Simulation summary

When a regular O atom near the interface of SiO2 on Si(110) (0.6 Å into the amorphous SiO2 from interface 2, total charge +1, reaction: H in a bond of the channel → H on the interface's O) is calculated with DFT (r2SCAN) (remark: one path at one site in one model; may include a change elsewhere in the stack; only H's modes are counted; not checked against measurements), the zero-point energy correction to the forward activation energy, with hydrogen is -0.082 eV, the forward-barrier shift from zero-point motion with deuterium is -0.058 eV, the zero-point energy correction to the reverse barrier for hydrogen is -0.181 eV, the ZPVE correction to the reverse reaction barrier with D is -0.128 eV, the ΔZPE of reaction for H is 0.099 eV and the ΔZPE of reaction for D is 0.070 eV. We ran DFT (r2SCAN) on a near-interface N-Si2 dangling bond in the Si3N4/Si(001) system (0.0 Å into the Si from interface 2, total charge -1, reaction: N-H + H in a bond of the channel → bare N + H2) (remark: one path at one site in one model; the bonds that change differ from those named; the end is hardly a minimum; only H's modes are counted, with one too many at the saddle; not checked against measurements) and found that its zero-point energy correction to the forward activation energy, with hydrogen is -0.109 eV, its forward-barrier shift from zero-point motion with deuterium is -0.077 eV, its zero-point energy correction to the reverse barrier for hydrogen is -0.019 eV, its ZPVE correction to the reverse reaction barrier with D is -0.013 eV, its ΔZPE of reaction for H is -0.091 eV and its ΔZPE of reaction for D is -0.064 eV. We ran DFT (r2SCAN) on Ge dangling bond with two Ge and one O back bonds near the Ge(001)/GeO2 interface (0.9 Å into the Ge from interface 1, total charge -1, reaction: Ge-H → bare Ge + H in a nearby bond) (remark: one path at one site in one model; more than one step, with one saddle converged; a carrier stays in the bands, so the reacting atoms have another charge; only H's modes are counted; not checked against measurements) and found that its zero-point energy correction to the forward activation energy, with hydrogen is -0.070 eV, its forward-barrier shift from zero-point motion with deuterium is -0.050 eV, its zero-point energy correction to the reverse barrier for hydrogen is -0.039 eV, its ZPVE correction to the reverse reaction barrier with D is -0.028 eV, its ΔZPE of reaction for H is -0.031 eV and its ΔZPE of reaction for D is -0.022 eV. We ran DFT (r2SCAN) on V_O near the SiO2/Si0.75Ge0.25(001) interface, Si0.75Ge0.25 strained to Si (2.0 Å into the amorphous SiO2 from interface 1, total charge 0, reaction: Si-Si + HF → Si-F + H-Si) (remark: one path at one site in one model; may include a change elsewhere in the stack; only H's modes are counted; not checked against measurements) and found that its zero-point energy correction to the forward activation energy, with hydrogen is -0.159 eV, its forward-barrier shift from zero-point motion with deuterium is -0.112 eV, its zero-point energy correction to the reverse barrier for hydrogen is -0.095 eV, its ZPVE correction to the reverse reaction barrier with D is -0.067 eV, its ΔZPE of reaction for H is -0.063 eV and its ΔZPE of reaction for D is -0.045 eV. We ran DFT (r2SCAN) on near-interface oxygen vacancy in a-Al2O3/a-SiO2 (0.5 Å into the amorphous Al2O3 from interface 2, total charge 0, reaction: the O vacancy + H2 → 2 H on its cations) (remark: one path at one site in one model; the reactants have a lower arrangement; only H's modes are counted; not checked against measurements) and found that its zero-point energy correction to the forward activation energy, with hydrogen is -0.024 eV, its forward-barrier shift from zero-point motion with deuterium is -0.017 eV, its zero-point energy correction to the reverse barrier for hydrogen is -0.029 eV, its ZPVE correction to the reverse reaction barrier with D is -0.021 eV, its ΔZPE of reaction for H is 0.005 eV and its ΔZPE of reaction for D is 0.004 eV. We ran DFT (r2SCAN) on an O vacancy near the HfO2/SiO2/Si0.5Ge0.5(001) interface (Si0.5Ge0.5 strained to Si) (0.3 Å into the Si0.5Ge0.5 from interface 1, the upper (001) face of Si0.5Ge0.5 against SiO2, total charge 0, reaction: Si-Si + H2O → Si-OH + H-Si) (remark: one path at one site in one model; only H's modes are counted; not checked against measurements) and found that its zero-point energy correction to the forward activation energy, with hydrogen is -0.171 eV, its forward-barrier shift from zero-point motion with deuterium is -0.121 eV, its zero-point energy correction to the reverse barrier for hydrogen is -0.064 eV, its ZPVE correction to the reverse reaction barrier with D is -0.045 eV, its ΔZPE of reaction for H is -0.107 eV and its ΔZPE of reaction for D is -0.076 eV. When an As dangling bond (backed by two Ga and one In) near the interface of Al2O3 on In0.5Ga0.5As(110) (1.0 Å into the In0.5Ga0.5As from interface 1, the upper (110) face of In0.5Ga0.5As against Al2O3, total charge 0, reaction: among the atoms of As• + HCl, a step that breaks As-Ga, Al-O, Al-O, Al-O, Al-Cl and O-H and forms As-Cl, Ga-O, Al-O, Al-H, O-Al, Al-O and Al-H) is calculated with DFT (r2SCAN) (remark: one path at one site in one model; a more direct path may be much lower; may include a change elsewhere in the stack; the reactants have a lower arrangement; only H's modes are counted, with one too many at the saddle; not checked against measurements), the zero-point energy correction to the forward activation energy, with hydrogen is -0.169 eV, the forward-barrier shift from zero-point motion with deuterium is -0.119 eV, the zero-point energy correction to the reverse barrier for hydrogen is -0.112 eV, the ZPVE correction to the reverse reaction barrier with D is -0.080 eV, the ΔZPE of reaction for H is -0.056 eV and the ΔZPE of reaction for D is -0.040 eV. We ran DFT (r2SCAN) on missing O atom near the interface of an Al2O3 film on Al0.25Ga0.75N(0001) (1.1 Å into the amorphous Al2O3 from interface 1, the Ga face, (0001), of Al0.25Ga0.75N against Al2O3, total charge +2, reaction: H in the O vacancy + H on a nearby anion → the vacancy + H2) (remark: one path at one site in one model; the reactants have a lower arrangement; only H's modes are counted, with one too many at the saddle; not checked against measurements) and found that its zero-point energy correction to the forward activation energy, with hydrogen is -0.113 eV, its forward-barrier shift from zero-point motion with deuterium is -0.080 eV, its zero-point energy correction to the reverse barrier for hydrogen is 0.005 eV, its ZPVE correction to the reverse reaction barrier with D is 0.004 eV, its ΔZPE of reaction for H is -0.118 eV and its ΔZPE of reaction for D is -0.083 eV. We ran DFT (r2SCAN) on a threefold As with two Ga and one As neighbour, carrying a dangling bond, near the interface of Al2O3 on As-terminated GaAs(001) (1.2 Å into the GaAs from interface 1, the upper As-terminated (001) face of GaAs against Al2O3, total charge 0, reaction: among the atoms of As• + HCl, a step that breaks Cl-H and forms As-H) (remark: one path at one site in one model; a more direct path may be much lower; only H's modes are counted; not checked against measurements) and found that its zero-point energy correction to the forward activation energy, with hydrogen is -0.017 eV, its forward-barrier shift from zero-point motion with deuterium is -0.012 eV, its zero-point energy correction to the reverse barrier for hydrogen is -0.017 eV, its ZPVE correction to the reverse reaction barrier with D is -0.012 eV, its ΔZPE of reaction for H is 0.000 eV and its ΔZPE of reaction for D is 0.000 eV. We ran DFT (r2SCAN) on a •N≡Ga3 center near the interface of Al2O3 on GaN(0001) (1.0 Å into the GaN from interface 2, the N face, (000-1), of GaN against Al2O3, total charge 0, reaction: N-H → bare N + H on a nearby anion) (remark: one path at one site in one model; only H's modes are counted; not checked against measurements) and found that its zero-point energy correction to the forward activation energy, with hydrogen is -0.154 eV, its forward-barrier shift from zero-point motion with deuterium is -0.109 eV, its zero-point energy correction to the reverse barrier for hydrogen is -0.133 eV, its ZPVE correction to the reverse reaction barrier with D is -0.094 eV, its ΔZPE of reaction for H is -0.021 eV and its ΔZPE of reaction for D is -0.015 eV. When an In dangling bond (backed by two P and one O) near the interface of Al2O3 on In-terminated InP(001) (0.5 Å into the InP from interface 1, the upper cation-terminated (001) face of InP against Al2O3, total charge 0, reaction: In• + H2O → In-OH + H) is calculated with DFT (r2SCAN) (remark: one path at one site in one model; the released atom ends up bonded, not free; the reactants have a lower arrangement; the products have a lower arrangement; only H's modes are counted; not checked against measurements), the zero-point energy correction to the forward activation energy, with hydrogen is -0.188 eV, the forward-barrier shift from zero-point motion with deuterium is -0.133 eV, the zero-point energy correction to the reverse barrier for hydrogen is -0.088 eV, the ZPVE correction to the reverse reaction barrier with D is -0.062 eV, the ΔZPE of reaction for H is -0.100 eV and the ΔZPE of reaction for D is -0.071 eV. When an O vacancy near the interface of a-HfO2 on ML WS2 (3.2 Å into the amorphous HfO2 from interface 1, total charge 0, reaction: among the atoms of the O vacancy + H2, a step that breaks Hf-H and forms Hf-H) is calculated with r2SCAN+rVV10 (remark: one path at one site in one model; a more direct path may be much lower; the start was held apart, and is no minimum; a doubtful saddle; no saddle lies above both ends; only H's modes are counted; not checked against measurements), the zero-point energy correction to the forward activation energy, with hydrogen is 0.000 eV, the forward-barrier shift from zero-point motion with deuterium is 0.000 eV, the zero-point energy correction to the reverse barrier for hydrogen is -0.063 eV, the ZPVE correction to the reverse reaction barrier with D is -0.045 eV, the ΔZPE of reaction for H is 0.063 eV and the ΔZPE of reaction for D is 0.045 eV.